DFT results

| compound | symmetry | case | method | cell volume per atom [Å³/atom] |
|---|---|---|---|---|
| Sr2TiN2Br2 | I4/mmm | -0.8% strain applied along the [001] axis | PET-OMAD-S (machine-learned potential) | 19.5 |